Relaxed structures from a DFT study of an O vacancy near the interface of amorphous Al2O3 on ZnO(11-20)

They can include metastable forms and reference structures, such as a clean host or a free molecule. Learned potentials proposed many of the starting structures, and made any amorphous part.

A reaction's end (Al50H2O138Zn64), relaxed in r2SCAN:
254
Lattice="11.2082 0 0 0 10.4233 0 0 0 24.4161" pbc="T T T"
Zn 7.515 2.727 0.26
O 3.942 7.184 0.516
O 9.698 1.754 0.604
Zn 3.832 5.184 0.625
O 7.571 10.073 0.576
Zn 9.566 10.223 0.592
O 7.55 4.631 0.722
Zn 1.872 2.643 0.807
O 1.872 4.64 0.766
O 9.484 7.297 0.845
Zn 1.992 7.935 0.765
Zn 7.652 7.942 0.771
O 2.002 9.836 0.819
Zn 3.749 0.093 0.94
O 3.789 2.102 0.86
Zn 9.311 5.262 0.944
O 6.736 2.112 2.201
Zn 4.836 7.837 2.241
Zn 6.747 0.157 2.284
Zn 10.357 2.551 2.268
O 4.734 4.673 2.297
Zn 6.642 5.229 2.274
O 6.69 7.229 2.308
O 4.891 9.826 2.344
O 10.395 9.799 2.349
Zn 1.046 0.006 2.368
O 1.051 1.994 2.408
Zn 4.892 2.707 2.408
O 10.416 4.551 2.384
O 1.147 7.206 2.441
Zn 10.506 7.845 2.418
Zn 1.047 5.253 2.48
O 9.494 1.997 3.947
Zn 7.636 2.663 3.859
O 7.604 4.632 3.935
O 3.938 7.227 3.9
Zn 7.658 7.849 3.868
O 7.633 9.836 3.893
Zn 3.931 0.013 3.974
Zn 9.508 0.021 3.974
O 3.925 1.997 3.966
Zn 2.043 2.597 4
O 2.03 4.577 4.02
Zn 3.881 5.246 3.969
Zn 9.476 5.212 4.01
O 9.525 7.198 4.005
Zn 2.079 7.868 4.024
O 2.055 9.836 3.993
Zn 6.728 0.078 5.515
O 6.736 2.045 5.535
O 6.747 7.178 5.482
Zn 4.833 7.795 5.545
Zn 1.133 0.004 5.62
O 1.112 1.98 5.623
Zn 4.848 2.62 5.594
Zn 10.453 2.614 5.556
O 4.825 4.601 5.571
O 10.44 4.592 5.609
Zn 6.706 5.199 5.578
O 1.185 7.177 5.641
Zn 10.555 7.819 5.568
O 4.874 9.798 5.576
O 10.466 9.797 5.583
Zn 1.111 5.194 5.654
Zn 7.918 7.928 6.827
O 7.741 9.845 7.105
Zn 9.597 0.052 7.234
O 3.941 1.944 7.202
O 9.527 2.017 7.195
Zn 2.069 2.572 7.248
Zn 7.651 2.665 7.186
O 7.596 4.656 7.247
Zn 3.923 5.186 7.23
O 9.597 7.145 7.182
O 3.967 7.157 7.244
O 2.067 9.764 7.219
Zn 3.938 10.382 7.229
O 2.056 4.55 7.251
Zn 9.503 5.152 7.26
Zn 2.102 7.781 7.293
H 6.004 8.027 7.33
H 5.939 8.771 7.289
O 6.758 1.897 8.765
Zn 10.477 2.537 8.845
Zn 4.917 2.597 8.8
O 4.889 4.568 8.833
Zn 10.463 7.764 8.846
O 4.882 9.697 8.829
O 10.464 9.738 8.839
Zn 1.117 10.38 8.84
Zn 6.758 10.364 8.788
O 1.145 1.936 8.87
O 10.458 4.514 8.853
Zn 1.115 5.138 8.886
Zn 6.697 5.473 8.876
O 1.116 7.123 8.878
Zn 4.993 7.652 8.965
Zn 7.504 7.57 10.193
O 7.65 4.475 10.304
O 7.684 9.558 10.302
O 9.563 1.789 10.432
O 3.984 1.927 10.389
Zn 7.716 2.517 10.362
O 9.463 7.071 10.382
O 2.037 9.71 10.413
Zn 3.893 10.363 10.385
Zn 2.112 2.528 10.498
O 2.03 4.517 10.504
Zn 3.903 5.107 10.451
Zn 9.514 5.078 10.503
O 3.896 7.091 10.472
Zn 2.05 7.747 10.488
Zn 9.538 10.206 10.544
O 4.916 9.713 11.934
O 6.788 1.773 12.005
Zn 10.615 2.34 12.002
Zn 6.799 5.074 11.992
Zn 10.393 7.591 12.049
Zn 6.815 10.152 12.002
O 1.292 1.77 12.142
Zn 4.89 2.459 12.068
O 10.506 4.32 12.071
O 4.894 4.476 12.081
Zn 4.858 7.72 12.091
Zn 1.133 5.079 12.236
O 1.168 7.143 12.236
O 10.499 9.572 12.195
Zn 1.172 10.221 12.154
O 6.674 7.025 12.278
O 7.993 4.082 13.11
O 9.19 6.476 13.186
O 8.051 9.241 13.176
O 2.645 9.389 13.204
O 9.293 1.506 13.412
O 3.722 1.585 13.374
Al 7.736 2.399 13.4
O 2.458 4.151 13.385
O 3.717 6.751 13.409
Al 4.137 10.297 13.515
Al 9.632 4.793 13.639
Al 4 4.998 13.578
Al 7.819 7.535 13.564
Al 2.26 7.737 13.576
Al 2.169 2.381 13.75
Al 9.57 9.921 13.898
O 0.194 5.521 14.345
O 0.559 2.854 14.364
O 5.495 9.944 14.495
O 11.083 0.241 14.604
Al 10.378 1.931 14.844
O 6.77 1.974 14.803
O 9.921 8.317 14.822
O 4.905 4.204 14.852
O 9.501 3.692 15.082
Al 11.125 7.049 15.142
O 1.344 8.099 15.093
Al 1.264 4.327 15.307
O 7.501 7.318 15.327
Al 6.769 0.243 15.379
O 8.536 10.365 15.514
O 2.414 0.348 15.724
O 2.714 5.529 15.72
Al 0.974 9.838 15.709
O 2.503 2.969 15.779
Al 6.151 3.208 15.934
O 6.856 4.848 16.246
Al 3.77 4.139 16.257
O 4.953 7.696 16.327
Al 8.955 7.797 16.265
Al 6.289 6.519 16.419
O 10.119 1.806 16.609
O 10.282 6.646 16.638
Al 9.947 3.563 16.788
Al 3.153 1.496 16.854
O 4.648 2.671 16.928
O 0.342 4.353 16.886
Al 3.421 6.732 16.979
O 6.326 0.066 17.072
Al 9.431 0.174 17.088
O 11.076 9.726 17.213
O 7.27 2.742 17.344
O 4.533 5.362 17.469
Al 5.01 9.12 17.615
O 1.71 6.816 17.737
O 8.689 8.786 17.68
O 3.925 0.064 17.859
Al 7.408 4.572 17.911
Al 0.164 5.908 17.982
O 7.18 6.572 18.002
Al 7.009 1.261 18.223
O 9.175 4.429 18.156
O 2.136 1.609 18.436
O 3.861 7.891 18.409
O 8.66 0.733 18.627
O 2.761 4.164 18.883
Al 7.569 8.078 18.871
Al 11.09 9.04 18.868
Al 4.49 4.492 19.037
Al 1.306 3.059 19.106
O 10.672 7.316 19.129
O 6.124 9.093 19.144
Al 2.818 0.151 19.198
O 6.248 4.17 19.233
Al 2.344 7.661 19.151
O 1.618 9.255 19.318
O 10.849 2.392 19.372
O 0.369 4.761 19.415
Al 9.951 3.954 19.751
O 6.27 1.479 19.913
Al 9.667 1.268 20.088
O 10.376 9.957 20.211
O 8.628 2.779 20.324
Al 5.711 10.259 20.435
Al 6.952 3.135 20.519
O 2.175 6.653 20.499
O 8.141 7.726 20.499
Al 9.792 6.959 20.643
Al 2.313 4.816 20.674
O 3.906 10.318 20.662
O 4.181 4.734 20.788
O 1.75 3.051 20.882
O 9.456 5.234 20.917
O 6.863 4.384 21.811
O 11.022 7.613 21.78
O 6.636 9.665 21.827
O 1.376 0.183 22.047
O 10.136 1.197 21.988
Al 10.873 9.956 21.97
Al 5.272 5.091 22.106
O 5.446 6.852 22.143
Al 7.093 7.793 22.106
Al 1.641 1.99 22.22
Al 1.599 7.098 22.153
Al 3.132 10.129 22.343
O 1.832 5.278 22.377
Al 8.628 4.948 22.512
O 2.923 8.288 22.543
O 3.295 1.597 22.735
O 8.459 6.796 22.803
O 8.769 3.311 23.132
Al 10.116 2.29 23.386
Al 4.572 7.938 23.403
O 10.171 9.228 23.447
O 0.673 2.803 23.514
O 4.622 4.188 23.514
O 6.122 1.59 23.635
O 10.298 5.326 23.603
Al 10.231 7.362 23.553
O 4.511 9.827 23.575
Al 6.359 10.179 23.595
Al 4.552 2.413 23.68
Al 0.842 5.075 23.78
O 6.382 8.268 23.797
O 0.877 6.991 23.927

A reaction's end (Al50H2O138Zn64), relaxed in r2SCAN:
254
Lattice="11.2082 0 0 0 10.4233 0 0 0 24.4161" pbc="T T T"
Zn 7.517 2.726 0.257
O 3.946 7.184 0.531
O 9.691 1.75 0.602
Zn 3.832 5.183 0.626
O 7.566 10.074 0.588
Zn 9.561 10.218 0.596
O 7.546 4.638 0.702
Zn 1.867 2.637 0.803
O 1.873 4.638 0.764
O 9.475 7.299 0.848
Zn 1.993 7.934 0.777
Zn 7.639 7.953 0.816
O 1.998 9.835 0.817
Zn 3.745 0.092 0.941
O 3.786 2.101 0.857
Zn 9.307 5.265 0.942
O 6.726 2.113 2.189
Zn 6.733 0.156 2.294
Zn 10.356 2.544 2.263
O 4.731 4.678 2.301
Zn 6.636 5.24 2.25
Zn 4.829 7.832 2.276
O 4.881 9.822 2.347
Zn 1.041 0.001 2.367
O 1.049 1.99 2.406
Zn 4.884 2.709 2.408
O 10.421 4.543 2.37
O 1.143 7.205 2.449
O 6.689 7.236 2.363
Zn 10.496 7.838 2.431
O 10.391 9.793 2.351
Zn 1.049 5.252 2.477
O 9.487 1.992 3.939
Zn 7.624 2.634 3.854
O 7.609 4.613 3.898
O 3.928 7.233 3.94
O 7.622 9.839 3.895
Zn 3.913 0.007 3.972
Zn 9.494 0.015 3.969
O 3.916 1.992 3.962
Zn 2.037 2.597 3.999
O 2.03 4.579 4.021
Zn 9.484 5.197 3.994
Zn 3.882 5.254 3.976
O 9.507 7.177 4.001
Zn 7.649 7.858 3.957
O 2.037 9.83 3.997
Zn 2.057 7.86 4.05
Zn 6.717 0.01 5.542
O 6.725 1.993 5.519
Zn 6.752 5.204 5.511
O 1.099 1.974 5.613
Zn 4.852 2.614 5.585
Zn 10.436 2.588 5.56
O 4.825 4.594 5.575
O 10.434 4.569 5.596
Zn 1.086 5.205 5.635
O 6.754 7.226 5.585
Zn 4.851 7.817 5.592
Zn 10.444 7.803 5.611
O 4.853 9.793 5.573
O 10.431 9.782 5.583
Zn 1.089 10.42 5.609
O 1.112 7.184 5.651
H 5.737 5.678 7.112
O 7.653 9.762 7.149
O 9.529 1.938 7.192
O 3.923 1.954 7.19
Zn 2.047 2.559 7.237
Zn 7.665 2.59 7.152
O 2.012 4.544 7.244
O 7.661 4.56 7.184
Zn 3.834 5.193 7.231
Zn 9.527 5.158 7.245
O 9.497 7.146 7.219
O 2.035 9.786 7.213
Zn 3.91 10.391 7.191
Zn 9.525 10.386 7.233
O 3.912 7.21 7.252
Zn 2.046 7.812 7.28
Zn 7.655 7.807 7.254
H 5.901 6.358 7.381
O 6.751 1.917 8.77
Zn 10.465 2.516 8.825
Zn 4.894 2.58 8.79
O 4.86 4.549 8.841
Zn 6.753 5.259 8.848
Zn 10.456 7.75 8.833
O 4.875 9.728 8.774
O 10.452 9.724 8.844
Zn 1.095 10.386 8.84
Zn 6.735 10.378 8.789
O 1.141 1.941 8.875
O 10.45 4.496 8.852
Zn 1.099 5.132 8.895
O 1.109 7.116 8.882
Zn 5.006 7.763 8.87
Zn 7.539 7.627 10.124
O 7.671 4.461 10.337
O 7.684 9.605 10.315
O 9.575 1.793 10.437
O 3.982 1.921 10.391
Zn 7.725 2.486 10.37
O 3.961 7.116 10.408
O 9.462 7.069 10.384
O 2.043 9.703 10.398
Zn 3.893 10.362 10.364
Zn 2.116 2.537 10.496
O 2.039 4.529 10.504
Zn 3.91 5.131 10.451
Zn 9.538 5.08 10.511
Zn 2.087 7.739 10.465
Zn 9.547 10.212 10.551
O 4.92 9.72 11.913
O 6.791 1.786 12.016
Zn 10.627 2.342 12.004
Zn 6.803 5.083 12.014
Zn 10.409 7.595 12.042
Zn 6.818 10.163 12.021
O 1.303 1.77 12.14
Zn 4.892 2.468 12.062
O 10.518 4.322 12.075
O 4.902 4.487 12.078
Zn 4.873 7.727 12.061
Zn 1.185 10.221 12.142
Zn 1.144 5.084 12.238
O 6.696 7.04 12.229
O 1.19 7.147 12.22
O 10.514 9.574 12.194
O 8.002 4.092 13.119
O 9.203 6.479 13.178
O 8.067 9.243 13.171
O 2.657 9.395 13.197
O 9.302 1.512 13.412
O 3.733 1.59 13.373
Al 7.746 2.407 13.407
O 2.468 4.153 13.382
O 3.732 6.758 13.383
Al 7.83 7.538 13.542
Al 4.15 10.302 13.5
Al 9.645 4.799 13.642
Al 4.006 5.005 13.579
Al 2.274 7.743 13.566
Al 2.178 2.381 13.751
Al 9.583 9.921 13.897
O 0.205 5.527 14.342
O 0.568 2.857 14.361
O 5.519 9.947 14.467
O 11.093 0.245 14.604
Al 10.387 1.933 14.843
O 6.781 1.977 14.807
O 4.915 4.208 14.848
O 9.937 8.319 14.819
O 9.512 3.696 15.083
Al 11.14 7.054 15.145
O 1.36 8.103 15.085
Al 1.272 4.33 15.305
O 7.51 7.315 15.309
Al 6.779 0.244 15.375
O 8.546 10.365 15.511
O 2.422 0.354 15.722
O 2.727 5.535 15.708
Al 0.984 9.842 15.707
O 2.51 2.974 15.779
Al 6.159 3.208 15.937
O 6.862 4.848 16.246
Al 3.779 4.141 16.253
O 4.964 7.697 16.324
Al 8.962 7.797 16.255
Al 6.302 6.522 16.41
O 10.126 1.807 16.608
O 10.29 6.648 16.636
Al 9.957 3.564 16.789
Al 3.16 1.498 16.856
O 4.654 2.67 16.923
O 0.35 4.358 16.882
Al 3.43 6.733 16.976
O 6.33 0.066 17.065
Al 9.439 0.173 17.086
O 11.085 9.725 17.21
O 7.275 2.743 17.348
O 4.535 5.359 17.469
Al 5.018 9.12 17.616
O 1.718 6.814 17.733
O 8.694 8.785 17.671
O 3.931 0.063 17.858
Al 7.413 4.573 17.912
Al 0.169 5.909 17.983
O 7.189 6.576 17.995
Al 7.015 1.258 18.223
O 9.182 4.43 18.155
O 2.145 1.61 18.438
O 3.869 7.889 18.407
O 8.666 0.73 18.624
O 2.767 4.163 18.889
Al 7.578 8.079 18.868
Al 11.099 9.037 18.866
Al 4.495 4.497 19.042
Al 1.313 3.058 19.112
O 10.677 7.314 19.13
Al 2.352 7.658 19.15
O 6.133 9.096 19.142
Al 2.826 0.149 19.199
O 6.253 4.172 19.234
O 1.627 9.253 19.314
O 10.856 2.39 19.371
O 0.375 4.759 19.413
Al 9.957 3.954 19.751
O 6.276 1.477 19.914
Al 9.673 1.265 20.087
O 10.382 9.954 20.206
O 8.633 2.778 20.32
Al 5.719 10.256 20.439
Al 6.958 3.135 20.52
O 2.179 6.654 20.5
O 8.145 7.727 20.497
Al 9.795 6.961 20.647
Al 2.318 4.816 20.68
O 3.913 10.312 20.662
O 4.186 4.738 20.793
O 1.755 3.05 20.887
O 9.464 5.233 20.917
O 6.868 4.382 21.812
O 11.028 7.625 21.78
O 6.639 9.66 21.834
O 1.381 0.174 22.043
O 10.139 1.19 21.984
Al 10.876 9.946 21.968
Al 5.279 5.09 22.112
Al 7.099 7.791 22.115
Al 1.644 1.981 22.22
O 5.453 6.85 22.153
Al 1.603 7.103 22.155
Al 3.139 10.123 22.345
O 1.831 5.281 22.379
Al 8.636 4.947 22.514
O 2.931 8.283 22.549
O 3.299 1.59 22.733
O 8.471 6.796 22.795
O 8.777 3.308 23.128
Al 10.118 2.28 23.384
Al 4.579 7.934 23.417
O 10.167 9.23 23.448
O 0.676 2.785 23.515
O 4.624 4.185 23.516
O 6.124 1.587 23.632
O 10.3 5.328 23.605
Al 10.225 7.367 23.558
O 4.517 9.823 23.581
Al 6.363 10.176 23.602
Al 4.554 2.409 23.68
Al 0.843 5.088 23.785
O 6.392 8.262 23.81
O 0.876 6.997 23.93

A reaction's end (Al50H2O138Zn64), relaxed in r2SCAN:
254
Lattice="11.2082 0 0 0 10.4233 0 0 0 24.4161" pbc="T T T"
Zn 7.501 2.731 0.256
O 3.925 7.184 0.506
O 9.694 1.752 0.598
Zn 3.817 5.186 0.618
O 7.557 10.08 0.574
Zn 9.551 10.223 0.592
O 7.537 4.635 0.716
O 3.773 2.105 0.85
Zn 1.856 2.643 0.803
O 1.857 4.64 0.762
O 9.468 7.301 0.843
Zn 1.977 7.935 0.77
Zn 7.635 7.947 0.783
O 1.981 9.837 0.81
Zn 3.727 0.097 0.929
Zn 9.296 5.27 0.947
O 6.713 2.117 2.187
Zn 4.806 7.836 2.243
Zn 6.718 0.162 2.276
Zn 10.338 2.55 2.265
O 4.712 4.676 2.291
Zn 6.622 5.234 2.267
O 6.659 7.23 2.303
O 4.866 9.827 2.331
O 10.371 9.799 2.35
Zn 1.021 0.005 2.358
O 1.032 1.993 2.4
Zn 4.869 2.711 2.401
O 10.396 4.547 2.383
O 1.115 7.205 2.431
Zn 10.477 7.845 2.43
Zn 1.024 5.255 2.472
O 3.893 1.992 3.949
O 9.466 1.998 3.94
Zn 7.605 2.657 3.851
O 7.571 4.624 3.932
O 3.878 7.238 3.883
Zn 7.617 7.856 3.882
O 7.6 9.841 3.877
Zn 3.891 0.005 3.952
Zn 9.469 0.021 3.965
Zn 2.015 2.6 3.994
O 2.003 4.58 4.017
Zn 9.441 5.204 4.002
Zn 3.853 5.263 3.956
O 9.471 7.184 3.987
Zn 2.017 7.862 4.034
O 2.014 9.834 3.989
Zn 6.691 0.041 5.512
O 6.706 2.02 5.519
O 6.674 7.188 5.45
Zn 4.817 7.815 5.528
Zn 1.067 0.003 5.599
O 1.075 1.98 5.611
Zn 4.83 2.623 5.563
Zn 10.412 2.603 5.558
O 4.804 4.598 5.55
O 10.395 4.583 5.61
Zn 1.061 5.199 5.636
Zn 6.676 5.221 5.567
O 1.043 7.179 5.615
Zn 10.388 7.811 5.605
O 4.835 9.796 5.554
O 10.412 9.79 5.578
O 3.825 7.158 7.112
Zn 7.59 7.855 7.051
O 7.659 9.821 7.102
O 3.905 1.966 7.171
O 9.509 1.968 7.199
Zn 2.03 2.576 7.228
Zn 7.636 2.59 7.161
O 2.022 4.552 7.227
O 7.583 4.598 7.221
Zn 3.886 5.184 7.186
O 9.417 7.164 7.218
Zn 1.977 7.798 7.23
O 2.015 9.775 7.2
Zn 3.881 10.412 7.156
Zn 9.521 10.411 7.23
Zn 9.476 5.171 7.252
H 6.344 7.511 8.057
Zn 4.81 7.805 8.69
O 6.744 1.862 8.773
Zn 4.892 2.544 8.772
Zn 10.468 2.515 8.826
O 4.857 4.537 8.786
O 10.452 4.497 8.831
Zn 10.423 7.738 8.816
O 10.443 9.711 8.832
O 4.829 9.769 8.757
Zn 6.728 10.298 8.772
Zn 1.09 10.376 8.836
O 1.143 1.934 8.871
Zn 1.107 5.135 8.871
Zn 6.729 5.122 8.901
O 1.091 7.12 8.866
H 6.654 6.516 9.929
O 3.978 7.129 10.344
O 7.678 9.54 10.334
O 9.612 1.739 10.44
O 3.987 1.926 10.39
Zn 7.747 2.381 10.372
O 7.739 4.321 10.368
Zn 3.929 5.137 10.414
O 9.559 7.03 10.436
Zn 2.086 7.729 10.448
O 2.037 9.694 10.398
Zn 3.886 10.366 10.368
Zn 2.119 2.541 10.486
O 2.054 4.535 10.483
Zn 9.561 5.027 10.513
Zn 7.68 7.6 10.592
Zn 9.563 10.171 10.553
O 4.926 9.692 11.897
O 6.805 1.752 12.04
Zn 10.643 2.321 12.008
O 4.931 4.482 12.042
Zn 6.848 5.055 11.995
Zn 4.893 7.695 12.024
O 1.323 1.765 12.14
Zn 4.91 2.462 12.053
O 10.546 4.302 12.092
Zn 10.476 7.57 12.094
Zn 6.817 10.148 12.07
Zn 1.203 10.215 12.149
Zn 1.173 5.064 12.234
O 1.23 7.128 12.223
O 10.535 9.556 12.209
O 6.692 7.002 12.415
O 8.023 4.085 13.149
O 9.233 6.47 13.217
O 8.101 9.213 13.174
O 2.675 9.386 13.204
O 9.322 1.502 13.423
O 3.756 1.577 13.367
Al 7.766 2.399 13.416
O 2.506 4.141 13.362
O 3.753 6.744 13.364
Al 4.045 4.994 13.549
Al 4.173 10.289 13.488
Al 2.301 7.731 13.571
Al 2.204 2.38 13.743
Al 9.671 4.782 13.658
Al 7.873 7.527 13.651
Al 9.605 9.915 13.909
O 0.596 2.851 14.366
O 0.231 5.515 14.359
O 5.567 9.953 14.431
O 11.114 0.238 14.611
O 6.802 1.979 14.82
O 4.938 4.213 14.84
O 9.943 8.308 14.845
Al 10.413 1.93 14.853
O 9.543 3.685 15.102
O 1.374 8.095 15.086
Al 11.158 7.043 15.157
Al 1.288 4.32 15.327
Al 6.798 0.248 15.382
O 7.534 7.323 15.392
O 8.562 10.361 15.52
O 2.444 0.347 15.731
O 2.735 5.534 15.721
Al 1.006 9.836 15.715
O 2.537 2.974 15.774
Al 6.183 3.215 15.942
Al 3.802 4.148 16.245
O 6.878 4.854 16.262
O 4.97 7.71 16.329
Al 8.996 7.79 16.307
Al 6.296 6.517 16.455
O 10.152 1.796 16.617
O 10.318 6.635 16.653
Al 9.974 3.551 16.811
Al 3.177 1.503 16.856
O 4.675 2.682 16.925
O 0.374 4.338 16.911
Al 3.436 6.738 16.982
O 6.338 0.068 17.066
Al 9.454 0.173 17.095
O 11.097 9.716 17.211
O 7.298 2.744 17.352
O 4.561 5.375 17.464
Al 5.025 9.125 17.624
O 1.729 6.82 17.742
O 8.72 8.787 17.71
O 3.946 0.075 17.867
Al 7.429 4.571 17.927
Al 0.189 5.906 18.001
O 7.191 6.572 18.033
Al 7.022 1.261 18.227
O 9.199 4.434 18.165
O 2.149 1.614 18.427
O 3.878 7.896 18.413
O 8.673 0.737 18.626
O 2.774 4.171 18.867
Al 7.58 8.084 18.887
Al 11.101 9.036 18.872
Al 4.502 4.499 19.036
Al 1.32 3.062 19.097
O 10.687 7.311 19.138
O 6.138 9.104 19.147
Al 2.827 0.159 19.198
O 6.257 4.167 19.236
Al 2.361 7.669 19.157
O 1.631 9.26 19.314
O 10.86 2.398 19.369
O 0.391 4.764 19.436
Al 9.965 3.958 19.764
O 6.281 1.481 19.914
Al 9.677 1.27 20.089
O 10.386 9.959 20.206
O 8.638 2.784 20.323
Al 5.716 10.265 20.441
Al 6.961 3.136 20.526
O 2.18 6.66 20.5
O 8.151 7.737 20.512
Al 2.308 4.82 20.667
Al 9.796 6.964 20.651
O 3.911 10.321 20.662
O 4.181 4.742 20.783
O 1.767 3.047 20.87
O 9.462 5.238 20.923
O 6.863 4.389 21.812
O 11.023 7.629 21.781
O 6.637 9.669 21.83
O 1.373 0.184 22.041
O 10.135 1.195 21.983
Al 10.873 9.95 21.97
Al 5.271 5.095 22.104
O 5.445 6.856 22.14
Al 7.092 7.796 22.115
Al 1.639 1.991 22.212
Al 1.597 7.101 22.154
Al 3.129 10.131 22.34
O 1.819 5.278 22.368
Al 8.628 4.952 22.52
O 2.919 8.291 22.537
O 3.29 1.597 22.729
O 8.457 6.798 22.804
O 8.762 3.308 23.127
Al 10.11 2.288 23.381
Al 4.565 7.94 23.401
O 10.163 9.232 23.447
O 0.666 2.807 23.501
O 4.614 4.192 23.508
O 6.112 1.594 23.626
O 10.288 5.326 23.606
Al 10.223 7.368 23.558
O 4.505 9.829 23.572
Al 6.351 10.183 23.595
Al 4.544 2.417 23.674
Al 0.832 5.073 23.774
O 6.374 8.27 23.798
O 0.869 6.991 23.923
